formula  symmetry  case  method  remark  result
bare Ru(0001)  -  band of the in-plane vibration of H bonded to three Ru (2 modes per cell) at the reacting site before the step Cl* + H* → HCl (earlier: HCl dissociates at a bond to H), 1.0 nm² cell  rev-vdW-DF2  not checked against measurements  IR band intensity per simulation cell (electric field along the surface normal) 0.1 km/mol
cubic silicon carbide  F-43m  Tl substituting for Si at the (111) coherent twin boundary, rotation-type twin, total supercell charge -1  HSE06 on r2SCAN geometries  not checked against measurements  dopant segregation energy at the site closest to the fault plane, taken from the side of the polar fault with the lower dopant energy, negative values meaning segregation is favored -0.019 eV
clean m-HfO2(-111)  -  C atom (bonded to 3 H and N; one of 4 alike) of intact adsorbed SiMe2(NMe2)2, adsorption density 0.76 nm⁻²  r2SCAN+rVV10  at best metastable, as a reacted form is lower  smallest bond length d(C–H) 1.09 angstrom; C-H bond length (max) 1.10 angstrom; d_C-N 1.48 angstrom; height relative to the topmost heavy atom of the surface before adsorption 2.4 angstrom
amorphous mixed oxide of indium, gallium and zinc in the atomic proportions 4:2:3  -  In atom (bonded to 6 O; 3.17 Å from the defect) at interstitial H (charge -1; as a hydroxyl; nearest metals In at 2.6 Å, In at 2.8 Å, Zn at 2.8 Å, In at 2.9 Å and Zn at 3.0 Å)  r2SCAN  not checked against measurements; a learned potential made the glass; it may ionize in a larger cell; metals trap two of the electrons, and in HSE06 such forms are almost never as stable as charge +1; without the cell's charged background, about 0.2 eV higher per unit of positive charge; with the core hole its sign may differ  initial-state In 1s binding energy relative to the average for indium in the defect-free film -0.80 eV; In 1s BE shift (initial state only, same atom, defective minus pristine) -0.49 eV
Mg atom inserted into amorphous SiO2  -  EF = E_CBM − Eg/2  DD-PBE0 on r2SCAN geometries  not checked against measurements; a learned potential made the glass  stable charge state q 2 e
N,N'-diisopropylacetamidine adsorbed on hydroxylated α-Al2O3(0001), with 15.3 bridging OH per nm²  -  adsorbed as the whole molecule, 0.73 per square nanometre  r2SCAN+rVV10  -  length of the shortest O-H···N H-bond, measured from the surface H atom to the acceptor 2.17 angstrom; largest Δd(C-N) on adsorption 0.010 angstrom
wz-AlN:Ca,Si with 16.7% Ca and 16.7% Si as percentages of all cation sites  -  (0001) film, +3% epitaxial strain, one Al32Ca8Si8N48 SQS supercell  r2SCAN  the same calculation in r2SCAN+rVV10 missed its lab check  optical dielectric constant normal to the c-axis 4.56; high-frequency dielectric constant parallel to the c axis 4.60
parallel bilayer of MgCl2 on H-MoTe2 in AbA BcA stacking  -  stacking order: bottom → top, anions: uppercase, in-plane lattices: strained to match  LDA  not checked against measurements  valence band edge Ev relative to the vacuum above the top surface -4.998 eV; energy of the conduction band bottom with the top-side vacuum level set to zero -3.817 eV
F-covered α-cristobalite SiO2(101) (4.9 F atoms/nm²)  -  recoil ejection of SiF from the surface, 24.24 eV of recoil energy imparted along the outward normal to the entire SiF moiety, attached via 3 Si–O bonds with its Si lying 1.45 Å beneath the topmost atom, 1.63 nm² simulation cell, 0 K, single run  r2SCAN molecular dynamics  -  rise in potential energy 61 fs into the simulation 18.72 eV; rise in potential energy 74.42 fs into the simulation 18.51 eV; rise in potential energy 89.19 fs into the simulation 18.62 eV
InGaZnO4 with an amorphous structure  -  O atom (bonded to 3 In and 1 Zn; 3.74 Å from the defect) at interstitial H (charge -1; as H on metal; nearest metals In at 1.8 Å, Zn at 2.0 Å, Ga at 2.9 Å, Ga at 3.0 Å and Ga at 3.2 Å)  r2SCAN  not checked against measurements; a learned potential made the glass; usually not the lowest form at this charge; includes a lasting rearrangement of the glass; without the cell's charged background, about 0.2 eV higher per unit of positive charge; with the core hole its sign may differ  initial-state O 1s binding energy relative to the average for oxygen in the defect-free film 0.01 eV; O 1s BE shift (initial state only, same atom, defective minus pristine) 0.14 eV
O3 on the clean Ti-terminated TiN(111) surface  -  coverage 1.08 per nm², reacted: split into 3 × O (on Ti), 2 O-O bonds opened  rev-vdW-DF2  -  closest bonding distance of adsorbate O to surface Ti 1.93 angstrom
2H-phase WS2 (P63/mmc) with 2.08% Cl-for-S substitution (dopant concentration 7.7×10²⁰ cm⁻³)  -  bulk layered material, ordered neutral dopants, lattice constants fixed at pristine r2SCAN+rVV10 values, SOC neglected  LAK on r2SCAN+rVV10 geometries  not checked against measurements; its carriers are neither clearly free nor bound  dopant-induced energy shift of the lowest level arising from conduction-band-edge splitting in the majority-spin channel -0.281 eV; spectral weight of the lowest-energy component of the split conduction band edge Ec for majority-spin electrons 22 %; energy shift upon doping of the second-lowest majority-spin level of the split conduction band minimum -0.098 eV; spectral weight of the second-lowest level into which the conduction band edge splits (majority spin) 16 %; shift on doping of the third-lowest level into which the conduction band edge splits (majority spin) -0.047 eV; spectral weight of the third-lowest level into which the conduction band edge splits (majority spin) 25 %